First-principles data

DFT-r2SCAN predicts that rhombohedral ordered Sc0.25Al0.75N [R3m] has a computed lowest direct bandgap of 3.699 eV.

DFT-r2SCAN predicts that tetragonal Sr3PbSe4 [P4/mmm] (+1% biaxial strain in the (001) plane) has a V/N of 31.1 A^3/atom.

DFT-r2SCAN predicts that orthorhombic Rb2FeIr3As4 [C222] has a computed energy band gap of 0.00 eV.

DFT-HSE06 predicts that monoclinic SnPbGe7Si [Cm] has a density of states within about 0.4 eV of the Fermi energy of 0.031 states/eV per atom and a Sn2Ge7Si–Pb2Ge7Si mixing energy (Cm endmembers as reference) of 1.287 meV atom⁻¹.

DFT-PBEsol gives tetragonal Co4NbV3 [I4/mmm] (remark: without LO-TO splitting) a highest phonon wavenumber at q = 0 (without LO–TO splitting) of 326 cm^-1.

r²SCANh predicts that hexagonal LiZnSb [P63mc] has a computed lowest direct bandgap of 1.236 eV.

DFT-PBEsol predicts that tetragonal Cu2CdGeSe4 (+1.6% uniaxial strain along [100]) has an E_strain of 0.745 meV atom⁻¹ and a uniaxial normal stress (compression negative) of 0.676 GPa.

r²SCAN+D3(BJ)-ATM gives orthorhombic InBiS3 [Pnma] (remark: doubtful) a reciprocal of the direction-averaged inverse hole effective mass of 0.853 m_e.